Task: estimate the rVV10 result for ScInS3 (P21/m) (+1.5% uniaxial strain along [010], other dimensions held) (remark: without LO-TO splitting).
Answer: top zone-centre optical mode 352 cm-1

Q: What does PET-OMAD-S (machine-learned potential) give for TiNiSi4 (R-3m, rhombohedral) (remark: without LO-TO splitting)?
A: The top zone-centre optical mode is 410 cm-1.

Q: What does SOGGA give for Ta2Ti2GeSi (P4mm, tetragonal) (remark: without LO-TO splitting)?
A: The top zone-centre optical mode is 422 cm-1.

Task: estimate the r2SCAN meta-GGA result for Sn5GeSi4C2 (Cm) (remark: without LO-TO splitting).
Answer: top zone-centre optical mode 786 cm-1